formula & symmetry & case & functional & remark & result & experimental value \\
\hline
LaSi$_4$Sr & I$\bar{4}$m2 & neutral strontium vacancy (VSr), 30 atoms per supercell & DFT (r2SCAN) & - & mean outward shift of the defect site's first shell of neighbours -0.048 Å; largest shift of a host atom 0.119 Å & - \\
FeNiTi$_4$ & P4/mmm & - & PET-OMat-S (machine-learned potential) & without LO-TO splitting & highest zone-center phonon 329 cm⁻¹ & - \\
AuCu$_2$La & Cmcm & - & DFT (PBEsol) & - & density of states within about 0.4 eV of the Fermi level 0.533 states/eV per atom; shear modulus (Hill average) 24.73 GPa; Young's modulus (Hill average) 67.67 GPa; highest zone-centre vibration of the computed cell 191.0 cm⁻¹; energy of mixing from LaAu3 and LaCu3 in the P63/mmc structure -27.52 meV/atom; Poisson's ratio (Hill average) 0.368 & - \\
OSc$_3$ & P6$_3$22 & neutral carbon interstitial defect ($\mathrm{C_{i}}$), 24-atom supercell, O-rich conditions & hybrid DFT (HSE06) & doubtful: it includes the strain energy of another functional's geometry & formation energy -1.23 eV & - \\
Ba3Hf2InO9 & P-3m1 & Ca substituting for Ba (site 1 of 2), 1 in 6 & hybrid DFT (HSE06) & - & density of states within about 0.4 eV of the Fermi level 0.654 states/eV per atom & - \\
(101)-oriented Pd$_5$Sc$_4$Y surface & P4/mmm & d$_{slab}$ = 13.0 Å & SOGGA & - & work function 3.62 eV & - \\
CsCl-type AlPd & - & nickel-for-palladium substitution (NiPd), substitution level 1/16 & DFT (r2SCAN) & - & substitution energy 0.63 eV & - \\
Cu$_2$Pd$_5$Sb & Fmmm & bismuth-for-antimony substitution (BiSb), substitution level 1/4 & r2SCAN+SOC & - & density of states within about 0.4 eV of the Fermi level 0.485 states/eV per atom & - \\
GeSe$_2$ & I$\bar{4}$2d & manganese-for-germanium substitution (MnGe), substitution level 1/16 & hybrid DFT (HSE06) & - & theoretical widest gap near the Fermi level 1.179 eV; theoretical gap between filled and empty levels 0.492 eV; net spin moment of the cell 3 μB; largest spin moment on one atom 3.864 μB & undoped GeSe2 (amorphous): optical gap = 2.25 eV \\
(11$\bar{2}$0)-oriented Al$_2$MoN$_2$Zr$_3$ surface & P3m1 & d$_{slab}$ = 4.8 Å & r2SCAN+D3(BJ)-ATM & - & theoretical band gap 0.00 eV & - \\
Hf$_2$N$_6$W$_3$Zr & P3 & - & hybrid DFT (HSE06) & - & theoretical band gap 0.00 eV & - \\
Co5Pt2 & C2/m & (100) surface, 8.0 Å film & PBEsol+DMFT & - & largest lasting moment of a d shell in the paramagnet 1.680 μB; largest instantaneous moment of a d shell 1.921 μB; mass enhancement of the quasiparticles 4.589 & - \\
(100)-oriented Ir$_3$Ni surface & I4/mmm & d$_{slab}$ = 3.7 Å & DFT-LDA & - & work function 5.49 eV & - \\
Au$_5$Sn & R32 & indium-for-tin substitution (InSn), substitution level 1/4 & hybrid DFT (HSE06) & doubtful & substitution energy -0.35 eV & - \\
Sr2Ni3 & P-3m1 & - & r2SCAN+rVV10 & - & density of states within about 0.2 eV of the Fermi level 0.798 states/eV per atom & - \\
Mg$_2$ScY$_3$ & P4/mmm & - & r2SCAN+rVV10 & - & density of states within about 0.4 eV of the Fermi level 1.247 states/eV per atom & - \\
Rb2MoO2S2 & C2/c & (001) surface, 4.2 Å film & DFT (r2SCAN) & - & surface energy 0.16 J/m² & - \\
RuIr8 & I4/mmm & (110) surface, 11.5 Å film & DFT (r2SCAN) & - & work function 5.57 eV & - \\
Ag$_2$CdGa$_2$S$_8$Zn$_3$ & P1 & germanium-for-gallium substitution (GeGa) (site 2 of 2), substitution level 1/4 & DD-r2SCANH & - & theoretical widest gap near the Fermi level 1.401 eV; theoretical gap between filled and empty levels 1.024 eV; net spin moment of the cell 1 μB; largest spin moment on one atom 0.189 μB & - \\
Ba3AuGa & Fmmm & neutral Ba vacancy (4-fold site), 30-atom cell, from the pure elements & hybrid DFT (HSE06) & doubtful: it includes the strain energy of another functional's geometry & formation energy 1.00 eV & - \\
Cd$_3$O$_7$Zn$_4$ & R3m & neutral zinc-on-cadmium antisite (ZnCd) (site 1 of 3), 42-atom supercell, referenced to the pure elements & hybrid DFT (HSE06) & doubtful: it includes the strain energy of another functional's geometry & formation energy -1.25 eV & - \\
Hf$_2$PSe$_2$ & R$\bar{3}$m & molybdenum-for-hafnium substitution (MoHf), substitution level 1/14 & rVV10 & - & density of states within about 0.4 eV of the Fermi level 0.283 states/eV per atom & - \\
cubic perovskite FeO$_3$Sr & - & scandium-for-strontium substitution (ScSr), substitution level 1/7 & DFT (PBEsol) & - & lattice constant a 3.775 Å; change in volume per atom -0.633 % & - \\
(100)-oriented BGa$_2$N$_3$ surface & Imm2 & d$_{slab}$ = 5.9 Å & DFT (PBEsol) & - & electron affinity 3.52 eV & - \\